Task: estimate the r2SCAN+rVV10 result for a Mo atom (in Cl2MoO; bonded to O and 2 Cl, and to 3 Si and 2 Co of the surface) of reacted MoOCl4 (split into Cl2MoO (on Co and Si), Cl (on Si) and Cl (on Co and Si)) on bare CoSi2(111), ending in a Si-Co-Si trilayer (coverage 0.91 per nm²) (remark: other products may be lower).
Answer: longest bond length Mo-Co (to the surface) 2.67 Å and height above the adsorbate-free surface's top heavy atom 1.1 Å